First-principles data

[r2SCAN meta-GGA] Al1 La1 Mg1 Pt1 [Amm2]: electronic density of states N(EF) with SO coupling = 0.53 per eV per atom, cohesive energy with SOC = 4.44 eV/atom
[r2SCAN meta-GGA] ZnGaSn [F-43m]: E_f = 0.12 eV/atom
[r2SCAN meta-GGA] TaVRh2 [P4/mmm]: optical dielectric constant (real part, 633 nm) = 3.7, ε2 at 633 nm = 27
[HSE06 hybrid DFT] La5 O12 Sn2 [C2/m]: highest O on-site moment magnitude within atom-centered spheres = 0.22 Bohr magnetons
[r2SCAN+U] Cr3 Mn1 O16 P4 [Pm]: bulk modulus K = 82 GPa
[r2SCAN meta-GGA] Ca1 Mg3 Ni2 [P6/mmm]: E_f = -0.05 eV/atom
[r2SCAN+rVV10] Ge1 Rb2 Se2 Te1 [C2/m]: electron effective mass for density of states calculations = 0.94 m0, conduction band effective density of states Nc at 300 K = 2.3e+19 cm^-3, splitting between the lowest and second-lowest conduction bands = 0.72 eV, effective mass of holes = 1.3 m0, m*_DOS,h = 1.4 m0, Nv at 300 K = 3.9e+19 cm^-3
[r2SCAN meta-GGA] Au2 Sn1 Tm2 [P42/mnm]: Sn 5p orbital occupancy per atom = 3.0, occupied Sn 5p band center relative to the Fermi level = -2.90 eV
[r2SCAN meta-GGA] Eu1 Na1 O4 P1 [Cmcm]: saturation magnetic polarisation Js = 0.83 T
[r2SCAN meta-GGA] Al3 Au1 Ni1 Rh1 Zr3 [P-6]: worst-axis ρ0λ = 364 ×10⁻¹⁶ Ω m²
[r2SCAN+rVV10 shifted to the HSE06 gap] Ba1 Rb1 S4 Ta1 [Pnma]: long-wavelength limit of the optical refractive index n∞ = 2.20, high-frequency dielectric constant = 4.84, RI at 589 nm = 2.32, Δn(λ → ∞) = 0.022, 589 nm birefringence = 0.041, Abbe coefficient = 13
[r2SCAN meta-GGA] LaY6Pd3 [Cmc21]: Y–Pd nearest-neighbor distance = 2.74 Å, La–Pd nearest-neighbor distance = 2.81 Å
[r2SCAN meta-GGA] Ir1 O4 Ti1 [Pc]: elastic constant C44 = 129 GPa, elastic constant C55 = 64.1 GPa, elastic constant C66 = 166 GPa, elastic constant C15 = 22.5 GPa, elastic constant C25 = -10.0 GPa, elastic constant C35 = -8.2 GPa
[r2SCAN meta-GGA] Al1 Mg1 Sc1 Zr1 [F-43m]: Mg–Zr nearest-neighbor distance = 2.98 Å, Sc–Mg nearest-neighbor distance = 2.98 Å, Zr–Al nearest-neighbor distance = 2.98 Å
[r2SCAN+U shifted to the HSE06 gap] F2 K2 Mn2 O7 P2 [Pbcn]: refractive index na at 589 nm = 1.58, nb(589 nm) = 1.59, index of refraction along c at a wavelength of 589 nm = 1.59
[r2SCAN+rVV10] Li2ScPuTe4 [P2/m]: average partial charge on lithium by Bader partitioning = 0.90 e, average partial charge on scandium by Bader partitioning = 1.71 e, average partial charge on plutonium by Bader partitioning = 1.57 e, average partial charge on tellurium by Bader partitioning = -1.27 e